W substituting for Ti in Hf2Nb2TiC5 [R3m] (1 in 4) was studied in PBEsol, where its substitution energy equals 1.4 eV.
Within SOGGA, the (001) surface of NbRhNi2 [Pmmn] (9.2 Å film) (remark: doubtful: it includes the strain energy of another functional's geometry) is found to have a surface energy of 3.0 J/m2.
Within HSE06, magnesium boronitride [P6_3/m, #176] is found to have a calculated band gap of 3.2 eV.
CdHgZnS3(100) [P2_1, #4] (12.0 Å film) was studied in LDA, where its electron affinity equals 4.7 eV.
Within HSE12, TaWIr3Co3 [Amm2, #38] is found to have a magnetic moment of 0.6 μB/atom.
Sc substituting for Ir in B2 IrAl [Pm-3m] (1 in 16) was studied in r²SCAN+D3(BJ), where its density of states within about 0.4 eV of the Fermi level equals 0.383 states/eV per atom.
Within r2SCAN, a neutral Hf-on-W antisite (Hf_W) (site 1 of 2) in HfW2TiO8 [Imm2, #44] (36-atom cell, from the pure elements) (remark: doubtful) is found to have a formation energy of -5.5 eV.
A two-dimensional crystal of Ti2Pt3Se10 [C2/m, #12] (1 layer) was studied in rVV10, where its formation energy equals -0.5 eV/atom.
Within PBEsol, an In substitutional on Cd (In_Cd) (site 2 of 3) in MgCdS2 [P3m1, #156] (1 in 9) is found to have a calculated widest gap near the Fermi level of 1.520 eV and a calculated gap between filled and empty levels of 0.000 eV.
Sr4Li4Cu3AgO8 [Pm] was studied in HSE06, where its calculated band gap equals 3.2 eV.
YHf4Ru5 [P4/mmm] was studied in r²SCAN+SOC, where its calculated band gap equals 0.0 eV.
Within BLYP, TiCuAgF8 [P3m1, #156] (remark: doubtful: the cell and its end members may not have kept one structure) is found to have an energy of mixing from TiAg2F8 and TiCu2F8 in the P-3m1 structure of 15.62 meV/atom.